First-principles data

1. ordered HgSe0.5Te0.5 [P3m1], on the lattice of Cd2SeTe: PET-OMat-S (machine-learned potential) single-crystal elastic constant C44 10.72 GPa, ν_VRH 0.360, polycrystalline longitudinal sound velocity 2.753 km/s, transverse sound velocity vt of the polycrystalline aggregate 1.287 km/s, Debye temperature ΘD from the average sound velocity 134.4 K
2. Ba2OsAlO6 [Fm-3m]: PBEsol (remark: not the ground state) single-crystal elastic constant C44 121.9 GPa, highest spin magnetic moment among all atomic sites 1.101 Bohr magnetons, ν_VRH 0.262, polycrystalline longitudinal sound velocity 6.156 km/s, transverse sound velocity vt of the polycrystalline aggregate 3.496 km/s, Debye temperature ΘD from the average sound velocity 503.2 K
3. B2 HfRu [Pm-3m]: optB88-vdW single-crystal elastic constant C44 76.93 GPa, ν_VRH 0.292, polycrystalline longitudinal sound velocity 4.912 km/s, transverse sound velocity vt of the polycrystalline aggregate 2.663 km/s, Debye temperature ΘD from the average sound velocity 343.7 K
4. Al2PAs [P-4m2]: SevenNet-l3i5+D3(BJ) (machine-learned potential) single-crystal elastic constant C44 50.17 GPa, ν_VRH 0.318, Vickers hardness (empirical model) 5.499 GPa, polycrystalline longitudinal sound velocity 6.628 km/s, transverse sound velocity vt of the polycrystalline aggregate 3.425 km/s, Debye temperature ΘD from the average sound velocity 411.3 K
5. gadolinium orthogallate [R3c]: MACE-MPA-0 (machine-learned potential) single-crystal elastic constant C44 58.28 GPa
6. CrNiSe2 [P-3m1]: MACE-MPA-0 (machine-learned potential) single-crystal elastic constant C44 19.78 GPa, ν_VRH 0.417, polycrystalline longitudinal sound velocity 3.989 km/s, transverse sound velocity vt of the polycrystalline aggregate 1.504 km/s, Debye temperature ΘD from the average sound velocity 198.1 K
7. Bi2TiAlO6 [P4/mmm]: MACE-MPA-0 (machine-learned potential) single-crystal elastic constant C44 92.97 GPa, ν_VRH 0.289, polycrystalline longitudinal sound velocity 5.630 km/s, transverse sound velocity vt of the polycrystalline aggregate 3.065 km/s, Debye temperature ΘD from the average sound velocity 447.6 K
8. platinum [Fm-3m]: revPBE single-crystal elastic constant C44 67.68 GPa [expt.: C44 76.5 GPa (fcc)]